Simulation summary

According to r2SCAN + Landauer transport, W at the Σ3(111)[1-10] symmetric tilt CTB of fcc Cu (on Cu sites, solute coverage 6.02 atoms/nm²) (remark: this method missed its lab check on pure metals' clean boundaries; the solute hardly binds there; the solute's site lies off the boundary plane; may not be converged) has an impurity-induced excess boundary resistance (resistance × area) of 1.34 fΩ m², a RA product of 1.36 fΩ m², an average probability of electron reflection of 60.4 % and a Landauer conductance per unit cross-sectional area of 0.4424 ×10¹⁵ S/m².
According to r2SCAN + Landauer transport, the Mo-doped (21-31) twin boundary in hcp Ru (on Ru sites, solute coverage 1.07 atoms/nm²) (remark: this method missed its lab check on pure metals' clean boundaries; may not be converged) has an impurity-induced excess boundary resistance (resistance × area) of 0.019 fΩ m², a RA product of 0.786 fΩ m², an average probability of electron reflection of 54.4 % and a Landauer conductance per unit cross-sectional area of 0.6920 ×10¹⁵ S/m².
According to r2SCAN + Landauer transport, C interstitial at the asymmetric Σ23 (5 -14 3)/(-5 -13 6) grain boundary in bcc Mo (40.5° misorientation) (site 69 of 82, sorted from most to least stable with an ML potential, 0.66 solute atoms nm⁻²) (remark: this method missed its lab check on pure metals' clean boundaries) has an impurity-induced excess boundary resistance (resistance × area) of 0.033 fΩ m², a RA product of 0.961 fΩ m², a mean electron reflection probability for incidence from the (5 -14 3) grain of 54.3 %, a mean electron reflection probability for incidence from the (-5 -13 6) grain of 53.6 % and a Landauer conductance per unit cross-sectional area of 0.5612 ×10¹⁵ S/m².
According to LDA + Landauer transport, the Mn-substituted Σ5 (310)[001] STGB (Ni site) of CsCl-type NiAl (boundary loaded with 1.29 solute atoms per nm²) (remark: the same calculation in r2SCAN missed its lab check on pure metals' clean boundaries; what a magnetic solute adds depends strongly on the functional; may not be converged) has an impurity-induced excess boundary resistance (resistance × area) of 0.173 fΩ m², a RA product of 0.722 fΩ m², an average probability of electron reflection of 42.1 % and a Landauer conductance per unit cross-sectional area of 0.5836 ×10¹⁵ S/m².